With v2-sregTM, we obtain for CaSn₂O₅ (C2/c, No. 15) a hole mass (harmonic mean over directions) of 2.164 m_e.
Calculations on BaCaNH (P6₃mc, No. 186) with PBEsol yield a hole mass (harmonic mean over directions) of 1.787 m_e.
Calculations on InSeS (C2/m, No. 12) with LDA yield a hole mass (harmonic mean over directions) of 0.398 m_e, a shear modulus (Hill average) of 25.51 GPa, a Young's modulus (Hill average) of 66.14 GPa and a Poisson's ratio (Hill average) of 0.296.
With HISS, we obtain for C₁₂H₁₂Cl₄N₂Ni (P1̄, No. 2) (keeping the C₁₂H₁₂Cl₄N₂Pd lattice) (remark: doubtful) a hole mass (harmonic mean over directions) of 2.232 m_e.
Calculations on HfS₂ (hafnium disulfide) (P4₂/nmc, No. 137) with rev-vdW-DF2 yield a hole mass (harmonic mean over directions) of 0.389 m_e.
Calculations on C₃I₆ (P1̄, No. 2) (keeping the C₃Br₆ lattice) with HSE06+D3(BJ) (remark: doubtful) yield a hole mass (harmonic mean over directions) of 0.694 m_e.
With r2SCAN+D3(BJ), we obtain for MgSc₂SnO₆ (P3̄m1, No. 164) (remark: doubtful) a hole mass (harmonic mean over directions) of 1.897 m_e.
Calculations on CF₂OS (P2₁/c, No. 14) with rMS-RPBEl (remark: doubtful) yield a hole mass (harmonic mean over directions) of 3.320 m_e.
Calculations on Al₂Se₃S₂ (Cm, No. 8) with rev-vdW-DF2 yield a hole mass (harmonic mean over directions) of 0.399 m_e.
Calculations on TiSn₄C₅ (P3m1, No. 156) with r2SCAN+rVV10 yield a hole mass (harmonic mean over directions) of 0.440 m_e and a median energy of the optical transitions of 4.759 eV.
With r2SCAN+rVV10, we obtain for RuFeP₄ (P2/m, No. 10) (ε_biax = +1% in the (001) plane) a hole mass (harmonic mean over directions) of 0.668 m_e, an energy relative to the unstrained cell of 3.942 meV/atom and a mean in-plane stress, positive in tension of 4.665 GPa.
Calculations on CSe₂ (carbon diselenide) (P4₂/mnm, No. 136) (2 GPa) with rVV10 (remark: doubtful) yield a hole mass (harmonic mean over directions) of 0.580 m_e.
With PBEsol, we obtain for W₃Se₂Te₄ (P3m1, No. 156) a hole mass (harmonic mean over directions) of 0.644 m_e.
Calculations on BaAu2HfSe4 (I222) with PBEsol yield a hole mass (harmonic mean over directions) of 0.482 m_e, a shear modulus (Hill average) of 7.29 GPa, a Young's modulus (Hill average) of 20.37 GPa, a Poisson's ratio (Hill average) of 0.397 and a longitudinal speed of sound in a polycrystal of 2.340 km/s.
Calculations on InGaAl₃Sb₅ (Cm, No. 8) (ε_biax = +0.8% in the (001) plane) with PBEsol yield a hole mass (harmonic mean over directions) of 0.107 m_e, an energy relative to the unstrained cell of 0.928 meV/atom and a mean in-plane stress, positive in tension of 0.634 GPa.
With r²SCAN, we obtain for GaAl2B2As5 (R3m) a hole mass (harmonic mean over directions) of 0.196 m_e.
Calculations on C12H10Cl2HgN2O4 (P-1) with r2SCAN+D3(BJ)-ATM (remark: doubtful) yield a hole mass (harmonic mean over directions) of 1.968 m_e.
With r2SCAN-L, we obtain for GaAl₂Te₃ (C2/m, No. 12) a hole mass (harmonic mean over directions) of 0.574 m_e.
With r2SCAN+rVV10, we obtain for H4MnAs3NS6 (R3) (+1.5% biaxial strain in the (0001) plane) a hole mass (harmonic mean over directions) of 1.958 m_e, a largest spin moment on one atom of 4.434 μB, an energy relative to the unstrained cell of 1.884 meV/atom and a mean in-plane stress, positive in tension of 1.101 GPa.
With rVV10, we obtain for C₃H₆O (P2₁/c, No. 14) (3 GPa) (remark: doubtful) a hole mass (harmonic mean over directions) of 4.554 m_e.
With LDA, we obtain for C₇H₇ClO₄ (P1̄, No. 2) (1 GPa) (remark: doubtful) a hole mass (harmonic mean over directions) of 4.013 m_e.
With PBEsol, we obtain for Mg2Zn3S4Se (Imm2) (remark: doubtful) a hole mass (harmonic mean over directions) of 0.486 m_e.
Calculations on LaLuO₃ (lanthanum lutetium oxide) (Imma, No. 74) with PBEsol yield a hole mass (harmonic mean over directions) of 0.943 m_e, a shear modulus (Hill average) of 66.39 GPa, a Young's modulus (Hill average) of 173.1 GPa, a Poisson's ratio (Hill average) of 0.304 and a longitudinal speed of sound in a polycrystal of 5.339 km/s.
Calculations on C₄H₁₀Br₂CuN₁₀ (P1̄, No. 2) (2 GPa) with r2SCAN+rVV10 (remark: doubtful) yield a hole mass (harmonic mean over directions) of 2.692 m_e.
Calculations on CdHg3Mg4S2Se6 (Cm) (-2% uniaxial strain along [010]) with PBEsol+D3(BJ) yield a hole mass (harmonic mean over directions) of 0.224 m_e.
With BLYP, we obtain for Ba₂Y₂S₅ (Ima2, No. 46) a hole mass (harmonic mean over directions) of 0.547 m_e.
With PBEsol, we obtain for In₂GaP₂As (Cm, No. 8) a hole mass (harmonic mean over directions) of 0.083 m_e.
Calculations on SnGeSi₆ (I4̄, No. 82) with PBEsol yield a hole mass (harmonic mean over directions) of 0.186 m_e.
Calculations on CTe₂ (carbon ditelluride) (Pbcn, No. 60) with rSCAN (remark: doubtful) yield a hole mass (harmonic mean over directions) of 0.387 m_e.
Calculations on pyrochlore indium disilicate (sheared by +5.4% between the [001] and [110] axes) with r²SCAN (remark: doubtful) yield a hole mass (harmonic mean over directions) of 1.686 m_e.
Calculations on ScCsSe₂ (R3̄m, No. 166) with AM05+U yield a hole mass (harmonic mean over directions) of 0.375 m_e.
With PBEsol, we obtain for Hf₂ZrTiO₈ (Pm, No. 6) ([001] axis strained uniaxially by +3%) a hole mass (harmonic mean over directions) of 2.861 m_e, an energy relative to the unstrained cell of 2.256 meV/atom and a uniaxial stress, positive in tension of 1.321 GPa.